DFT results

With r2SCAN+D3(BJ), we obtain for a neutral N interstitial in Ba6Sr2Pd (Fm-3m) (36-atom cell, from the pure elements) (remark: doubtful: it includes the strain energy of another functional's geometry) an energy of formation of -1.8 eV. With PBEsol, we obtain for a neutral vacant Rb site in Rb$_{2}$SiH$_{5}$F (I4mm, tetragonal) (36-atom cell, from the pure elements) an energy of formation of 3.4 eV. With PET-OMat-S (machine-learned potential), we obtain for a neutral Ti interstitial in Ti8CO4 (P-4m2) (26-atom cell, from the pure elements) an energy of formation of 5.5 eV. Calculations on neutral Cd on the Hg site (site 1 of 3) in Cd$_{3}$Hg$_{3}$S$_{5}$Te (P3m1, trigonal) (36-atom cell, from the pure elements) with PBEsol yield an energy of formation of -0.9 eV. Calculations on a neutral B interstitial in CaCu6As2 (P4/mmm) (36-atom cell, from the pure elements) with BEEF-vdW (remark: doubtful: it includes the strain energy of another functional's geometry) yield an energy of formation of 2.0 eV. With r2SCAN, we obtain for a neutral Cl vacancy (4-fold site) in KNa2SbCl6 (R3) (30-atom cell, from the pure elements) (remark: doubtful: it includes the strain energy of another functional's geometry) an energy of formation of 2.8 eV. Calculations on a neutral vacant O site (4-fold site) in ScNiAlO$_{4}$ (Imma, orthorhombic) (28-atom cell, from the pure elements) with r2SCAN+rVV10 (remark: not the ground state) yield an energy of formation of 6.6 eV. With PBEsol, we obtain for neutral Y on the La site (site 1 of 2) in La$_{2}$YLuO$_{6}$ (R3, rhombohedral) (30-atom cell, from the pure elements) an energy of formation of -0.4 eV. With OFR2, we obtain for neutral Sb on the In site (site 7 of 8) in ordered InP$_{0.875}$Sb$_{0.125}$ (R3m, rhombohedral) (48-atom cell, from the pure elements) (remark: doubtful: it includes the strain energy of another functional's geometry) an energy of formation of 1.5 eV. With r2SCAN, we obtain for the neutral Sn self-interstitial in Cd$_{2}$SnSi$_{2}$O$_{8}$ (C2/m, monoclinic) (26-atom cell, from the pure elements) (remark: doubtful: two programs disagree under PBEsol) an energy of formation of 0.3 eV. With WC, we obtain for a neutral As interstitial in Na2AgAsS4 (I-4) (32-atom cell, from the pure elements) (remark: doubtful: it includes the strain energy of another functional's geometry) an energy of formation of 0.9 eV. With MS1, we obtain for a neutral Te vacancy (site 2 of 7) in CdHg3Zn3Te7 (R3m) (42-atom cell, from the pure elements) (remark: doubtful: it includes the strain energy of another functional's geometry) an energy of formation of 2.0 eV.